Calculated properties

crystal & symmetry & case & theory & remark & A$_{iso}$(²⁹Si) [MHz] & axial spin-dipolar term b of the ²⁹Si A-tensor (A∥ = a$_{iso}$ + 2b) [MHz] \\
\hline
diamond cubic elemental silicon & - & point defect Mg$_{\mathrm{Si}}$, charge +1, spin 3/2, about Td symmetry, nucleus: Si with 4 Si at 2.33 to 2.36 Å, 3.9 Å from the atom with the most spin, mean of 12 alike & HSE & the isotropic part lacks core polarization & 1.51 & -1.18 \\
quartz (silicon(IV) oxide) & P3$_{2}$21 & point defect Ag$_{\mathrm{i}}$, charge +2, spin 1/2, about C2 symmetry, nucleus: Si with 4 O at 1.57 to 1.69 Å, 2.88 Å from the atom with the most spin, mean of 2 alike & PBEsol on HSE06 geometries & the isotropic part lacks core polarization & 6.57 & 0.33 \\
beta-trisilicon tetranitride & - & B$_{\mathrm{Si}}$–C$_{\mathrm{N}}$, charge +1, spin 1/2, on the N site with 3 Si at a mean 1.73 Å, about C1 symmetry, nucleus: Si with 4 N at 1.71 to 1.91 Å, 2.81 Å from the atom with the most spin & DD-PBE0 on HSE06 geometries & the isotropic part lacks core polarization & -55.7 & -3.82 \\
4H-carborundum & - & V$_{\mathrm{C}}$–V$_{\mathrm{C}}$, 4H polytype, charge -1, spin 1/2, on the quasi-cubic site of C and the quasi-cubic site of C, about C1 symmetry, nucleus: Si with 3 C at 1.87 to 1.93 Å, 3.12 Å from the atom with the most spin & r²SCAN on HSE06 geometries & the isotropic part lacks core polarization & -112 & -10.1 \\
sinoite (disilicon dinitride oxide) & - & N$_{\mathrm{O}}$–V$_{\mathrm{O}}$, charge 0, spin 1/2, about Cs symmetry, nucleus: Si with 1 O at 1.62 Å and 3 N at 1.72 to 1.73 Å, 3.85 Å from the atom with the most spin, mean of 2 alike & DD-PBE0 on HSE06 geometries & the isotropic part lacks core polarization & 1.27 & -0.30 \\